Calculated properties

With TASK, we obtain for a vacant N site near the interface of Si₃N₄ on both polar faces of GaN (3.7 Å into amorphous Si₃N₄ from interface 2 (N face, (000-1), of GaN), site bonded to 3 Si) (remark: one site in one model; shallow levels aren't counted; includes a wider rearrangement of the stack) an energetically favoured charge state with EF at the top of the GaN valence band of 3 e and a lowest-energy charge state with the Fermi level at the GaN CBM of -1 e.
With r2SCAN ΔSCF on r2SCAN+rVV10 geometries, we obtain for a Hf atom (in a molecule with no bond to the surface; bonded to 4 I) of intact adsorbed HfI4 on H-covered Ru(0001) (θ = 1 ML, fcc sites) (θ = 0.99 nm⁻²) (remark: not checked against measurements; a charge-transfer final state, so the main line may lie higher; less sure for a transition metal in a compound) a XPS chemical shift of Hf 4f7/2 vs. Hf bonded to 4 I in HfI₄(g) (adsorbate-free surface work function added) of -1.71 eV and a final-state (FS) term of the Hf 4f7/2 CLS (ref. Hf bound to 4 I in HfI₄ gas, adsorbate-free surface WF added) of -1.80 eV.
With DD-PBE0 on HSE06 geometries, we obtain for the Hf-O pair (Hf(Al)–O(N)) in 2H-aluminum nitride (charge -1, spin 1/2, about Cs symmetry, nucleus: Al with 3 N at 1.94 to 1.96 Å, 2.7 Å from the atom with the most spin) (remark: the isotropic part lacks core polarization) a ²⁷Al Fermi contact coupling A_iso of -92.6 MHz and a ²⁷Al anisotropic hyperfine constant b (A∥ = a + 2b) of -6.29 MHz.
With LC-ωPBE-D3(BJ)/SMD//B3LYP-D4 with no outer waters, we obtain for the aqueous-phase displacement of H₂O from the [GaBr(H₂O)₅]²⁺ ion by Br⁻ to form [GaBr₂(H₂O)₄]⁺ (remark: the same calculation in ωB97M-V/SMD missed its lab check; the method's mean absolute error on like measurements is 10.4 log units) a log10 of the stability constant at 25 °C of 7.6.
Calculations on the Ir(CH₂CHCH₂) + O → Ir(CH₂CHCH) + OH reaction with all species adsorbed on Ir(100) with optB88-vdW//rev-vdW-DF2 (remark: the same calculation in rev-vdW-DF2 missed its lab check) yield an activation barrier with respect to the separately adsorbed reactants of 0.90 eV.
Calculations on the surface reaction Al(C₂H₅)₂* + NiCl₂* ⟶ Al(C₂H₅)₂Cl* + NiCl* on the Al-terminated Ni₂Al₃(10-11) slab with harmonic transition-state theory on optB88-vdW//rev-vdW-DF2 (remark: the same calculation in rev-vdW-DF2 missed its lab check on barriers; the saddle is only one stage's, and another may be higher; DFT didn't follow the whole path) yield a log10(kf/s⁻¹) at 200 °C, per site at unit coverages of 8.3, a log10(kf/s⁻¹) at 300 °C, per site at unit coverages of 9.2, a log10(kf/s⁻¹) at 400 °C, per site at unit coverages of 9.8 and a base-10 logarithm of the per-site reverse rate constant in s⁻¹ at 300 °C and unit coverages of 7.1.
Calculations on In₂O₃ in the Ia-3 structure with 1.56% substitution of In by Hf (4.8×10²⁰ cm⁻³) (neutral dopant in a periodic supercell, site coordinated by 6 O, undoped r2SCAN lattice parameters, site symmetry 2, without SOC) with LAK on r2SCAN geometries (remark: not checked against measurements; another form is close in energy, and other methods may prefer it) yield an EF relative to the CB edge (undoped host, equal number of excess electrons, jellium countercharge) of 0.814 eV.
With harmonic transition-state theory on RPBE//rev-vdW-DF2, we obtain for the reaction Si3H8* → SiH3SiHSiH3* + H* on Mo/Si-terminated tetragonal MoSi2(110) (remark: it probably has a faster way to split) a log10 of the reactive sticking coefficient at 300 °C of 0.0.